Crystal & Symmetry & Case & Functional & Remark & Result \\
\hline
amorphous InGaZnO_x (In/Ga/Zn molar ratio 3/1/1) & - & O atom (bonded to 2 In and 1 Ga; 3.29 Å from the defect) at interstitial H (charge +1; as a hydroxyl; nearest metals In at 2.6 Å, In at 2.7 Å, In at 2.8 Å, Ga at 2.8 Å and In at 3.0 Å) & DFT (r2SCAN) & such values missed their lab check; a learned potential made the glass & ¹⁷O quadrupole coupling constant (C_Q) 5.97 MHz; quadrupolar asymmetry 0.56 \\
Ge–Ge bond oxidation in GeH₂(OH)-GeH₃ (a germanium cluster model) by H₂O₂ in aqueous solution & - & alternative to the lowest reaction path found, via single-step oxidation, 3 extra explicit waters, c(etchant) = 1 mol/L & r2SCAN-D4/SMD//B3LYP-D4 & this method missed its lab check; ωB97M-V's barriers for Ge and SiGe are far above those from measured etch rates & ΔG‡ at 25 °C (maximum rise in G from the reactants or any prior minimum) 98.7 kJ/mol \\
reaction Ru(CH2CHCHCH2)(CO)3(g) + H2(g) → Ru(s) + 2 C2H4(g) + 3 CO(g) & - & - & rev-vdW-DF2 & this method missed its lab check, putting depositions too far uphill & electronic reaction energy ΔEr 2.71 eV; ΔrG at 200 °C, pi = 1 bar for every gas 0.38 eV; ΔrG at 300 °C, pi = 1 bar for every gas -0.09 eV; ΔrG at 400 °C, pi = 1 bar for every gas -0.55 eV \\
diamond cubic Si & Fd-3m & Ge on Si's site next to interstitial H, net spin 1 μB at charge 0 and 0 μB at charge -1, in a metastable form at charge 0 & hybrid DFT (HSE06) & one charge is never the lowest (negative U) & ΔQ in the one-dimensional configuration coordinate diagram (0/-1) 1.83 amu^½ Å; largest shift in atomic position between the relaxed 0 and -1 charge states 0.22 Å \\
free-standing (100) slab of polar orthorhombic (Pca21) HfO₂ with 6 cation layers & - & [001] polar axis, added O coverage of 2 per 25 Å² on each face, bound as peroxide & HSE06 on r2SCAN+rVV10 geometries & this method missed its lab check; the k-mesh can miss a band edge & E_vac − E_VBM(bulk) averaged over both surfaces 10.00 eV \\
SiH₂Cl₂(a) → SiH₂Cl(a) + Cl(a) on Ti₅Si₃(0001)-Si/Ti & - & - & rev-vdW-DF2 & the program warned about an electronic state; the barrier may be too low, as DFT didn't follow the whole path; it probably has a faster way to split & breaking Cl-Si bond distance at the TS 2.74 Å; magnitude of the imaginary frequency at the transition state in the rigid-slab approximation 49 1/cm; transition-state net Bader charge of the adsorbate -1.20 e; ZPE difference between transition state and initial state -0.02 eV \\
monoclinic indium gallium zinc oxide (InGaZnO₄) & P2/m & V_{O}–V_{Zn} pair, ordered cations, ground-state configuration in each charge state & DD-r2SCAN & not checked against measurements & ε(+2/+1) − Ev 1.14 eV; linear pressure coefficient of ε(+2/+1) − E_VBM -7 meV/GPa; ∂(E_CBM − ε(+2/+1))/∂P 30 meV/GPa \\
gas-phase dissociative ionization e⁻ + SeEtCl → SeEt + Cl⁺ + 2 e⁻ & - & - & ωB97M-V//ωB97X-D3(BJ) & not checked against measurements & thermochemical reaction threshold ΔE(0 K) 15.66 eV \\
α-cristobalite SiO₂(101) at a single-silanol coverage of 4.9 groups/nm² & - & etch step (*O)Si(OH)3 + H2O(g) → *OH + Si(OH)4(g) (H2O breaking the last Si-O back bond; once the site has reacted with 2 H2O), 1.63 nm² supercell & HSE06-D3(BJ)//r2SCAN+rVV10 with a ωB97M-V cluster correction & not checked against measurements & reactant adsorption energy (negative if bound) -0.75 eV; overall reaction energy (isolated reactants to isolated products) 0.79 eV; adsorbed product complex energy with respect to the isolated reactants -0.31 eV; E_des of the gaseous product 1.10 eV \\
β-Ga₂O₃ (C2/m) with 2.78% Cl occupancy of the O sublattice (N_Cl = 1.6×10²¹ cm⁻³) & - & neutral dopant in a periodic supercell, site coordinated by 3 Ga (1 tetrahedral), undoped r2SCAN lattice parameters, Cs site symmetry, without SOC & HSE06 on r2SCAN geometries & this method missed its lab check & m*_opt along a (rigid-band model of the undoped host at the same electron density) 0.482 m₀; m*_opt along b (rigid-band model of the undoped host at the same electron density) 0.460 m₀; rigid-band optical effective mass of the undoped host along c* at the same electron density 0.457 m₀ \\
gas-phase ion-pair formation e⁻ + Si(iPr)Cl2 → SiCl2⁻ + iPr⁺ + e⁻ & - & - & PBE0-D3(BJ)//ωB97X-D3(BJ) & not checked against measurements & thermochemical reaction threshold ΔE(0 K) 7.91 eV \\
cubic Cu & Fm3̄m & pair of substitutional In and Pt atoms on the Cu sublattice, 108-atom host supercell & RPBE on rescaled r2SCAN geometries & not checked against measurements; only an order of magnitude, with no vibrational entropy & equilibrium log₁₀[c_pair/(c1 c2)] in dilute solution at 100 °C (c1 and c2 for unpaired atoms, all concentrations per host atom) 2.2; equilibrium log₁₀[c_pair/(c1 c2)] in dilute solution at 400 °C (c1 and c2 for unpaired atoms, all concentrations per host atom) 1.9 \\
amorphous InGaZnO_x (In/Ga/Zn molar ratio 2/1/3) & - & Ga atom (neighbours O at 1.81, 1.84 and 1.86 Å; nearest metal Zn at 2.86 Å; 3.67 Å from the defect) with the most spin in its sphere at an O vacancy holding one H (charge 0; as H on metal; the missing O was bonded to 1 In and 3 Zn; nearest metals Zn at 1.9 Å, Zn at 2.2 Å, In at 2.2 Å, Zn at 2.4 Å and Zn at 3.2 Å) & HSE06 on r2SCAN geometries & not checked against measurements; a learned potential made the glass; it may ionize in a larger cell; this method's Ga and In couplings were 30 to 70% too small in two measured radicals; the isotropic part lacks core polarization; this form is never the stable one in HSE06 & ⁶⁹Ga isotropic hyperfine coupling constant 1617 MHz; principal hyperfine parameter Aii(⁶⁹Ga), smallest by absolute value 1549 MHz; intermediate-magnitude principal component of the gallium-69 hyperfine interaction 1554 MHz; ⁶⁹Ga hyperfine tensor eigenvalue of greatest magnitude 1747 MHz \\
bare (110) face of molybdenum & - & reaction Mo(NMe2)4 → C8H23MoN4* + H* (by C-H scission; Mo(NMe2)4 = tetrakis(dimethylamido)molybdenum) at a full inhibitor layer of butanethiol (bound by BuSH → C4H9S* + ½ H2; 5.9 per nm²), less one molecule per cell,, 1.54 nm² surface unit cell & r2SCAN+rVV10 & an unconfirmed saddle & dTS(C–H), reacting atoms 1.79 Å; dTS(H–Mo), reacting atoms 2.23 Å; dTS(C–Mo), reacting atoms 3.70 Å \\
Ni(CO)₄/NiAl(110) adsorption system (Al/Ni-terminated, precovered with 22.4 Ni atoms nm⁻²) & - & 0.94 nm² surface supercell & r2SCAN+rVV10//rev-vdW-DF2 & the same calculation in rev-vdW-DF2 missed its lab check on clean surfaces; the surface itself rearranges; may include the slab's own magnetism; an adsorbed state may be short-lived; it may split as it lands & binding energy to the surface (negative if bound) -3.11 eV \\
gas-phase oxidative addition Pt(acac)2 + HCl → PtH(acac)2Cl & - & acac: acetylacetonate & PW6B95-D3(BJ)//ωB97X-D3(BJ) & the same calculation in ωB97M-V missed its lab check on transition metals' reaction enthalpies; a species has a lower, rearranged form & ΔH_rxn at 298 K 26.5 kJ/mol \\
orthorhombic palladium nitride (Pd₂N) & Pnnm & - & r2SCAN+rVV10//rev-vdW-DF2 & not checked against measurements; counts from a falsely ferromagnetic state of an element; has imaginary modes & enthalpy of formation at 298 K from solid Pd and N₂ gas at 1 bar (harmonic approximation) 0.573 eV atom⁻¹ \\
hexagonal GaN & - & point defect Zr_{Ga}, charge +1, atom: N with 4 Ga at 1.96 to 1.99 Å, 3.1 Å from the defect & r2SCAN ΔSCF & such values missed their lab check & N 1s binding energy shift with respect to the pristine bulk 0.51 eV; initial-state term of ΔEB(N 1s) (defective minus perfect crystal) 0.58 eV; final-state contribution to the N 1s core-level shift relative to the perfect crystal -0.07 eV \\
metal-insulator-metal structure with Pt(111) electrodes and an amorphous SiO₂ dielectric & - & O atom (bonded to 1 Si at 1.62 Å and 2 Pt at 2.15 to 2.23 Å; 1.7 Å into the amorphous SiO2 from the electrode's outer plane) in a stack & r2SCAN ΔSCF & atoms' shifts narrowly missed their lab check; one small model of the interface; the stack has a lower, rebuilt form; the oxide's binding energies are probably too high & O 1s CEBE (zero at EF, scale calibrated to one measured line) 529.84 eV \\
wurtzite GaN with Mg on 16.7% of the cation sites and Zr on 16.7% of the cation sites & - & stress-free, one quasi-random Ga32Mg8Zr8N48 cell & DFT (PBEsol) & not checked against measurements & longitudinal bulk acoustic wave velocity along the c axis, open circuit 6.86 km/s \\
reaction NbCp(CO)4* → Nb(cyclo[CCHCHCHCH])(CO)4* + H* on Si-terminated NbSi2(10-12) & - & - & rev-vdW-DF2 & this method puts whole depositions too far uphill; the surface itself rearranges & reaction energy relative to isolated adsorbed species, without coadsorbate interactions -0.29 eV \\
first transition state in the aqueous cleavage of the Si-N bond of Si(NH2)3-NH2 (a cluster model of silicon nitride) by F⁻ & - & 3 further explicit waters, etchant at 1 mol/L, associative path; at this point: Si-F forms & ωB97M-V/SMD//B3LYP-D4 & - & Wiberg bond index of the Si–N bond to the leaving group 0.71; central Si atomic charge (IAO) 1.73 e; IAO atomic charge on the departing N atom -1.00 e; Si-F Wiberg bond order (forming bond) 0.16 \\
amorphous InGaZnO_x (In/Ga/Zn molar ratio 1/1/2) & - & O atom (neighbours Zn at 1.88 Å (which has 3 O), In at 2.12 Å (5 O), In at 2.19 Å (5 O); 2.44 Å from the defect) at an O vacancy (charge +2; the missing O was bonded to 1 In and 3 Zn; nearest metals In at 2.1 Å, Zn at 2.3 Å, Zn at 2.5 Å, Zn at 2.8 Å and Ga at 3.4 Å) & LAK ΔSCF on r2SCAN geometries & not checked against measurements; a learned potential made the glass; without the cell's charged background, about 0.2 eV higher per unit of positive charge & O 1s BE shift vs. mean O BE of the defect-free film -0.16 eV \\
gaseous TiCl3I & - & name: trichloroiodotitanium & CCSD(T)//ωB97X-D3(BJ) & not checked against measurements & adiabatic IE 9.76 eV \\